At the RPBE//rev-vdW-DF2 level, CH on Si-terminated tetragonal WSi2(112) with 14.5 preadsorbed Si atoms/nm² (1.24 nm² surface supercell) (remark: the same calculation in rev-vdW-DF2 missed its lab check on clean surfaces; the search may have missed a lower arrangement of the layer) shows a formation energy w.r.t. CH4(g) + H2(g) of 0.82 eV.

According to transition-state theory on HSE06-D3(BJ)//r2SCAN+rVV10 with a ωB97M-V cluster correction, the etch step (*Si)(*SiH)2SiI + I(g) → (*SiH)2SiI2 + *Si• (I• breaking the Si-Si back bond) on Si(110), with one H on each top Si atom (1.25 nm² cell) (remark: r2SCAN+rVV10 missed its lab check on barriers; semilocal DFT tends to lower or remove radicals' barriers; without the halogen atom's spin-orbit coupling) has a log10 of the rate of passing over the activation barrier in s⁻¹ per available site, gas reactant at 1 Torr, 25 °C of -4.6, a log10 of the rate of passing over the activation barrier in s⁻¹ per available site, gas reactant at 1 Torr, 250 °C of -0.7 and a log10 of the rate of passing over the activation barrier in s⁻¹ per available site, gas reactant at 1 Torr, 600 °C of 1.3.

According to DFT-r2SCAN, hydrogen interstitial near the heterointerface of an amorphous Al2O3 film on amorphous SiO2 (on the a-SiO2 side, 3.6 Å from interface 1, bonds: 1 O at charge +1, 1 Si at charge -1, Fermi level at the valence band maximum of a-Al2O3, chemical potential from H2 molecules) (remark: one site in one model; its depth differs with its charge; not checked against measurements) has a ΔHf (q = +1) of -2.20 eV and a ΔHf (q = -1) of 3.74 eV.

According to PBEsol on r2SCAN geometries, Os_Ir in AlIr (Pm-3m, cubic) (remark: not checked against measurements) has a solution energy of Os relative to bulk Os and bulk Ir of 0.43 eV.

At the DFT-PBEsol level, the band of the Mo-O stretch of O bonded to Mo and Sn (one mode per cell) at the reacting site after the step MoO2Cl2 → MoO2Cl* + Cl* on clean rutile SnO2(110) (1.3 nm² supercell) (remark: not checked against measurements; the product may have lower forms) shows an infrared intensity per cell for polarization perpendicular to the surface of 17 km/mol.

According to r2SCAN + T-matrix and Boltzmann transport, Te on C's site in C (Fd-3m) (charge +1, 1 unpaired electron, no free-carrier scattering, 1e20 defects/cm³) (remark: this method missed its lab check on dopants that give free carriers; leaves out scattering by the defect's spin or reorientation) has a mode-averaged phonon-defect scattering rate at 4 THz with only the interatomic force constants (IFCs) perturbed of 2.6 ns⁻¹, a mode-averaged phonon-defect scattering rate at 6 THz with only the interatomic force constants (IFCs) perturbed of 22 ns⁻¹, a mode-averaged phonon-defect scattering rate at 8 THz with only the interatomic force constants (IFCs) perturbed of 180 ns⁻¹, a mode-averaged phonon-defect scattering rate at 12 THz with only the interatomic force constants (IFCs) perturbed of 210 ns⁻¹, a mode-averaged phonon-defect scattering rate at 16 THz with only the interatomic force constants (IFCs) perturbed of 150 ns⁻¹ and a mode-averaged phonon-defect scattering rate at 24 THz with only the interatomic force constants (IFCs) perturbed of 120 ns⁻¹.

At the level of a mean-field microkinetic model on optB88-vdW//rev-vdW-DF2 (worse than guessing on published processes), thermal ALD of Ni on Ni(111) from Ni(tmeda)Cl2, then O2, then H2 (doses: 10 Pa for 2 s then 100 Pa for 10 s then 100 Pa for 10 s, with 5 s purges, tmeda: tetramethylethylenediamine) (remark: this model missed its lab check; the model has no sink for the precursor's carbon, so any that stays limits growth; no sign that the precursor is stable) shows a highest temperature of the ALD window, scanned from 50 to 400 °C of 400 °C.

At the PBEsol on r2SCAN+rVV10 geometries level, the short-circuited Pd/PbZr0.5Ti0.5O3/Pd heterostructure (tetragonal P4mm film, all layers (001)-oriented) (thickness 17 cation planes, PbO termination, alloy modelled as an ordered structure, fcc Pd electrodes lattice-matched to the film, single-domain) (remark: the same calculation in r2SCAN+rVV10 missed its lab check; an interface reacted; includes any change in the interface's bonding) shows a change in electron Schottky barrier height on polarization reversal (P away from minus toward the electrode) of -0.22 eV.